DFT results

| compound | symmetry | theory | result |
|---|---|---|---|
| Rb6BaI8 | No. 225 | r2SCAN+rVV10 | mean electron effective mass 0.36 m_e |
| Ca2LaRhO6 | P21/c | DFT-r2SCAN | nearest neighbours (Rh–O) 1.94 Å; nearest neighbours (La–O) 2.30 Å; nearest neighbours (Ca–O) 2.31 Å |
| Sc8Zn2In | No. 12 | DFT-r2SCAN | electrons per atom (filled shells, Sc 3d) 1.9; band centre from the Fermi level (filled shells, Sc 3d) -1.06 eV; electrons per atom (filled shells, Zn 3d) 9.9; band centre from the Fermi level (filled shells, Zn 3d) -7.19 eV; electrons per atom (filled shells, In 5s) 1.3; band centre from the Fermi level (filled shells, In 5s) -5.75 eV |
| TaMnNi6 | P4/mmm | DFT-r2SCAN | calculated band gap 0.0 eV |
| YVGe | P4/nmm | DFT-r2SCAN | nearest neighbours (V–Ge) 2.60 Å; nearest neighbours (Y–Ge) 2.91 Å |
| BaCu2S3 | No. 71 | DFT-r2SCAN | bulk modulus 70 GPa |
| La5CTe4 | No. 79 | r2SCAN+rVV10 | electrons per atom (filled shells, La 5d) 2.1; electrons per atom (filled shells, La 4f) 0.2; band centre from the Fermi level (filled shells, La 4f) -2.21 eV; electrons per atom (filled shells, C 2p) 3.1; band centre from the Fermi level (filled shells, C 2p) -1.88 eV; electrons per atom (filled shells, Te 5s) 1.6 |
| SrB4O6F2 | No. 2 | r2SCAN + spin-orbit coupling | valence spin splitting 0.00 meV; valence spin splitting coefficient α 0.00 eV Å; conduction spin splitting 0.00 meV; conduction spin splitting coefficient α 0.00 eV Å |